DFT results

compound, space group, case, method, result
Hf2PtGa2, C2/m, "(001) slab, 8.6 Å thick layer", WC, DOS within ~0.2 eV of EF 0.655 states/eV per atom
InAl5N3P3, P3m1, "neutral missing P atom (next to 1 Al and 3 In), cell size N_atoms = 48", DFT-LDA, DOS within ~0.4 eV of EF 0.095 states/eV per atom
SrPtGa3, C2/c, "Li substituting for Ga (5-fold site), 1 in 18", DFT (PBEsol), substitution energy 0.77 eV
Hf2Pd, Fd-3m, -, r2SCAN+rVV10, DOS within ~0.4 eV of EF 0.889 states/eV per atom